Calculated properties

Compound; Symmetry; System; Theory; Result
HfTiV₂O₈ (hafnium titanium vanadium oxide); C222; biaxially strained by -1.5% in the (010) plane; PBEsol; "longest distance from Hf to its first shell of neighbours 2.120 Å; strain normal to the (010) plane 2.458 %"
ordered Hf₀.₅Ti₀.₅O₂; C2/m; uniaxially strained by -1.5% along [010]; PBEsol; "longest distance from Hf to its first shell of neighbours 2.151 Å; mean transverse strain 0.565 %"
HfGe2Si3N8; Pm; +1.6% biaxial strain in the (100) plane; PBEsol; "longest distance from Hf to its first shell of neighbours 2.031 Å; strain normal to the (100) plane -1.230 %"
cotunnite HfO₂; Pnma; biaxially strained by -1% in the (010) plane; PBE; "longest distance from Hf to its first shell of neighbours 2.276 Å; strain normal to the (010) plane 0.875 %"
Hf₂TiVN₄ (hafnium titanium vanadium nitride); Cmmm; biaxially strained by +1% in the (001) plane; PBEsol; "longest distance from Hf to its first shell of neighbours 2.195 Å; strain normal to the (001) plane -0.636 %"
LiBiHf₂O₆ (lithium bismuth hafnium oxide); C2/m; biaxially strained by -0.8% in the (001) plane; PBE; "longest distance from Hf to its first shell of neighbours 2.093 Å; strain normal to the (001) plane 0.737 %"
HfZrTi₂O₈ (hafnium zirconium titanium oxide); Pm; uniaxially strained by +2% along [001]; PBE; "longest distance from Hf to its first shell of neighbours 2.161 Å; mean transverse strain -1.086 %"
HfWZr2Si4; Pm; -1% uniaxial strain along [010]; PBEsol; "longest distance from Hf to its first shell of neighbours 2.861 Å; mean transverse strain 0.344 %"
PbHf₃Se₈ (lead hafnium selenide); Cmmm; uniaxially strained by +1.5% along [010]; PBEsol; "longest distance from Hf to its first shell of neighbours 2.766 Å; mean transverse strain -0.273 %"
HfTi₂VO₈ (hafnium titanium vanadium oxide); Cm; biaxially strained by +3% in the (001) plane; PBE; "longest distance from Hf to its first shell of neighbours 2.224 Å; strain normal to the (001) plane -1.998 %"
HfZrTa₂O₈ (hafnium zirconium tantalum oxide); Pm; uniaxially strained by -1.5% along [100]; r²SCAN; "longest distance from Hf to its first shell of neighbours 2.213 Å; mean transverse strain 0.534 %"
ordered Hf₀.₅Ti₀.₅Ge; Pmma; biaxially strained by +0.75% in the (001) plane; PBE; "longest distance from Hf to its first shell of neighbours 2.722 Å; strain normal to the (001) plane -0.825 %"
Pb₃HfTi₂O₉ (lead hafnium titanium oxide); Cmmm; at 4 GPa; LDA; "longest distance from Hf to its first shell of neighbours 2.038 Å; change in volume -1.982 %"
HfO₈SiSn₂; Pmmm; -; r²SCAN; longest distance from Hf to its first shell of neighbours 2.029 Å
HfZr₂Nb₂N₅ (hafnium zirconium niobium nitride); Cm; uniaxially strained by -3% along [010]; PBEsol; "longest distance from Hf to its first shell of neighbours 2.294 Å; mean transverse strain 0.856 %"
Hf3C2N; C2/m; +1.5% biaxial strain in the (010) plane; r²SCAN; "longest distance from Hf to its first shell of neighbours 2.345 Å; strain normal to the (010) plane -0.662 %"
Hf₂TiRuN₄ (hafnium titanium ruthenium nitride); Pmmm; -; PBE; longest distance from Hf to its first shell of neighbours 2.233 Å
CHf₄N₃; Pmmm; -; PBE; longest distance from Hf to its first shell of neighbours 2.307 Å